When a Mg vacancy (V_Mg) in Li2MgBr4 (Cmmm) is calculated with HSE06, the transition level above valence band (+2/+1) is 0.65 eV and the transition level below conduction band (+2/+1) is 5.15 eV.
When the TaNb5Sb2 (001) surface (P-4m2) (top layer Nb, then Nb2Sb) is calculated with r2SCAN, the work function is 3.53 eV.
When an O vacancy (V_O) in Ba3Lu4O9 (R3) (9b site (0.0, 0.54, 0.58)) is calculated with r2SCAN with HSE06 band edges (remark: further charges may be stable), the transition level above valence band (+2/+1) is 3.13 eV, the transition level below conduction band (+2/+1) is 1.87 eV, the transition level above valence band (+1/0) is 3.92 eV and the transition level below conduction band (+1/0) is 1.08 eV.
When interstitial Ta in beta-Si3N4 (P63/m) is calculated with DD-RSH-CAM, the zero phonon line (hole capture at charge +1) is 3.88 eV, the relaxation energy (hole capture at charge +1) is 0.62 eV, the mean phonon energy (hole capture at charge +1) is 87 meV, the classical barrier to nonradiative capture (hole capture at charge +1) is 4.28 eV, the emission peak if radiative (hole capture at charge +1) is 3.26 eV and the emission width at 300 K (hole capture at charge +1) is 0.57 eV.